Calculated properties

DD-RSH-CAM run on PbS [Cmcm, #63] finished: theoretical band gap = 1.47 eV [experimental value: PbS (phase not stated): band gap = 0.41 eV (bulk value)]
HSE run on VTi3C2P2 [P-6m2, #187], P-6m2 site ordering, fraction of unlike pairs = 15% finished: theoretical band gap = 0.00 eV
HSE run on Ni2Mg2Si3 [C2/m, #12] finished: theoretical band gap = 0.00 eV
HSE06+D3(BJ) run on Al2Mg2Te5 [P-3m1, #164] finished: theoretical band gap = 1.48 eV
HSE run on BiMgNaI6 [P312, #149] finished: theoretical band gap = 3.47 eV
HSE run on ZnMg2S2Te [P3m1, #156] finished: theoretical band gap = 0.00 eV
HSE run on Zn4CdSSe4 [I-4m2, #119] finished: theoretical band gap = 2.31 eV
HSE06+D3(BJ) run on CuO2F [C2221, #20] (remark: doubtful) finished: theoretical band gap = 0.44 eV
HSE run on Ti2P2O9 [P21/c, #14], +1.6% strain along the [010] axis, no transverse cell relaxation finished: theoretical band gap = 4.71 eV
HSE06+D3(BJ) run on Pt3VSe6Te2 [P3m1, #156], uniaxially strained by +2% along [11-20] finished: theoretical band gap = 0.00 eV
GGA-PBEsol run on CdCa3 [Cmcm, #63], lattice parameters set to Ca3Zn values finished: theoretical band gap = 0.00 eV
BEEF-vdW run on Hf2TiSe6 [C2/m] (remark: doubtful: the gap is so narrow that the bands may be crossed or inverted) finished: theoretical band gap = 0.04 eV